Task: estimate the r2SCAN+U result for Co2CrMn3O24P6 [P1].
Answer: mh* (11° from b*) 1.7 m_e, mh* at 15° from [11−1] 6.4 m_e and mh* at 22° from [101] 16 m_e

Task: estimate the r2SCAN+rVV10 result for La3Te4Br [Pnma].
Answer: mh* (∥ a) 0.37 m_e, mh* (∥ c) 0.91 m_e and hole effective mass along [010] 2.1 m_e

Q: What does r²SCAN give for BrO2SbSn [Cmcm]?
A: The mh* (∥ c) is 0.57 m_e, the mh* (∥ a) is 0.85 m_e and the hole effective mass along [010] is 2.9 m_e.

Task: estimate the r2SCAN+rVV10 result for ClNbO2 [Pnma].
Answer: mh* (∥ a) 2.5 m_e, mh* (∥ c) 3.3 m_e and hole effective mass along [010] 3.4 m_e

Task: estimate the r2SCAN+rVV10 result for C11H11F3N2O4S [P-1].
Answer: mh* (∥ a) 1.1 m_e and hole effective mass at 2° from the c axis 25 m_e

Task: estimate the r2SCAN+U+rVV10 result for FeO8Re2 [C2/m].
Answer: hole effective mass along [010] 1.6 m_e

Task: estimate the r2SCAN+rVV10 result for Ag2I4Te [I4/m].
Answer: in-plane (ab) hole effective mass 1.6 m_e and mh* (∥ c) 6.0 m_e

Task: estimate the r²SCAN result for CsO8P2Ru [R-3].
Answer: in-plane (ab) hole effective mass 3.2 m_e and mh* (∥ c) 31 m_e

Q: What does r²SCAN give for AlBiO3 [I4/mcm]?
A: The in-plane (ab) hole effective mass is 1.6 m_e and the mh* (∥ c) is 1.3 m_e.

Q: What does r2SCAN+rVV10 give for CsH2RbSe2 [I4/m]?
A: The in-plane (ab) hole effective mass is 2.1 m_e and the mh* (∥ c) is 0.51 m_e.

Q: What does r2SCAN+U give for FeK3O8V2 [P-3m1]?
A: The in-plane (ab) hole effective mass is 2.7 m_e and the mh* (∥ c) is 3.0 m_e.

Q: What does r²SCAN give for EuO6Ta2 [Pnma]?
A: The hole effective mass along [010] is 11 m_e.